First-principles data

crystal	symmetry	system	method	(ρλ)_c [10⁻¹⁶ Ω m²]
indium gallium telluride (InGaTe2)	P4/mmm, no. 123	under 6 GPa	DFT (PBEsol)	11.69
AlB2-type ZrB2	-	-	r2SCAN meta-GGA	24.05
IrSn2	I4/mcm	on the lattice of CoSn2	DFT (PBEsol)	20.79
strontium cadmium indium germanide (SrCdIn2Ge)	I4mm, no. 107	-	r2SCAN meta-GGA	43.12
gallium germanide (GaGe5)	P-6m2, no. 187	-	DFT (PBEsol)	6.164
CaScPt2Zn intermetallic	I-4m2, no. 119	-	DFT (PBEsol)	13.80
V3Mo2 intermetallic	I4/mmm, no. 139	lattice parameters set to Ti3Mo2 values	DFT (PBEsol)	8.667
AuIn2 intermetallic	I4/mcm, no. 140	-	DFT (PBEsol)	12.36
Ca3AuSn2	P4/mmm	-	r2SCAN meta-GGA	37.37
CaAg2Ge2	I4/mmm	-	DFT (PBEsol)	11.43
AlB2-type HfB2	P6/mmm, no. 191	-	r2SCAN meta-GGA	23.61
magnesium vanadium germanide (MgVGe)	P4/nmm, no. 129	-	r2SCAN meta-GGA	85.22